Simulation summary

Formula & Space group & Case & Method & Length of the most stretched Cd–Te bond at 12.5% tensile strain [angstrom] & Length of the most stretched Cd–Te bond at 15% tensile strain [angstrom] & Length of the most stretched Cd–Te bond at 17.5% tensile strain [angstrom] & Length of the most stretched Cd–Te bond at 20% tensile strain [angstrom] & Length of the most stretched Cd–Te bond at 22.5% tensile strain [angstrom] & Length of the most stretched Cd–Te bond at 25% tensile strain [angstrom] \\
\hline
CdTe & F-43m & in tension along [210], other stresses relaxed & DFT (r2SCAN) & 2.923 & 2.949 & 2.978 & 3.008 & 3.034 & 3.064 \\